First-principles data

LaN<sub>2</sub> [No. 15]; r²SCAN; calculated VBM–CBM gap 0.00 eV
SrCa3Ag6In2 [R3m]; HSE; calculated VBM–CBM gap 0.00 eV
rhombohedral KNbO<sub>3</sub> [No. 160], [1-100] axis strained uniaxially by +1%; TASK (remark: doubtful: the cells may differ in a second way, such as a distortion that only some of them made, so their differences needn't come from the stated change); calculated VBM–CBM gap 3.01 eV
Cs<sub>4</sub>AuHCl<sub>2</sub> [No. 10], under uniaxial strain of +1.5% in the [010] direction, other dimensions fixed; DD-RSH-CAM; calculated VBM–CBM gap 4.92 eV
BaMgCu [No. 129]; HSEsol; calculated VBM–CBM gap 0.00 eV
FeGa [No. 221]; HISS; calculated VBM–CBM gap 0.00 eV
Sb<sub>2</sub>O<sub>2</sub>S [No. 58]; HSE; calculated VBM–CBM gap 1.23 eV
InGa3AlAs2Sb3 [Cm], at 1.5 GPa; HSE; calculated VBM–CBM gap 0.98 eV
GaAl<sub>2</sub>Te<sub>3</sub> [No. 12]; rMGGAC; calculated VBM–CBM gap 2.12 eV
CoFe<sub>7</sub> [No. 225]; PBEsol+DMFT; calculated VBM–CBM gap 0.00 eV
α-quartz GeO<sub>2</sub> [No. 152], under +2.25% shear between [1-100] and [11-20]; HSE; calculated VBM–CBM gap 5.45 eV [experimental value: unstrained GeO2 (hexagonal, quartz type, P3121): band gap = 6.6 eV]
PdGeS4 [P2/m]; vdW-DF-cx (remark: doubtful: the gap is so narrow that the bands may be crossed or inverted); calculated VBM–CBM gap 0.02 eV
W2GeSi [Fm-3m]; SCAN+rVV10; calculated VBM–CBM gap 0.00 eV
Ba<sub>2</sub>TiTaO<sub>6</sub> [No. 123], with the lattice vectors of Ba<sub>2</sub>AlTaO<sub>6</sub>; HSE; calculated VBM–CBM gap 0.00 eV
La<sub>2</sub>Ni<sub>2</sub>Ga [No. 71]; LDA+U+SOC; calculated VBM–CBM gap 0.00 eV
ordered KSe<sub>0.5</sub>S<sub>0.5</sub> [No. 186], +4.5% biaxial strain parallel to (0001); revM06; calculated VBM–CBM gap 3.94 eV
Cs<sub>2</sub>Ba<sub>2</sub>BiSb [No. 115]; HSE; calculated VBM–CBM gap 1.18 eV
Na2Be2PAs [P-6m2]; rSCAN; calculated VBM–CBM gap 1.52 eV
ScZnAlO<sub>4</sub> [No. 160], [0001] axis strained uniaxially by +2.4%; mBJ; calculated VBM–CBM gap 4.67 eV
BaAgSn [No. 44]; MS1; calculated VBM–CBM gap 0.00 eV
chalcopyrite CuInTe<sub>2</sub>, -1.5% biaxial strain parallel to (110); HSE; calculated VBM–CBM gap 1.03 eV [experimental value: unstrained CuInTe2 (chalcopyrite, I-42d): band gap = 0.98 eV]
SrGeF<sub>6</sub> [No. 225]; HSE; calculated VBM–CBM gap 8.66 eV
AgLi<sub>2</sub>LaP<sub>2</sub> [No. 164], under uniaxial strain of +3% in the [0001] direction, other dimensions fixed; r2SCAN+SOC; calculated VBM–CBM gap 0.70 eV
LaOH [No. 166]; HSE; calculated VBM–CBM gap 4.14 eV